At the HSE06 level, ordered Mg0.5Zn0.5Se (Pmn21, No. 31) shows a relative energy vs. Pmc21 ordering of -0.033 meV atom⁻¹.
According to GGA-PBEsol, Mg2Ca2SiGe (P21/m, No. 11) has a relative energy vs. Pmc21 ordering of 0.077 meV atom⁻¹.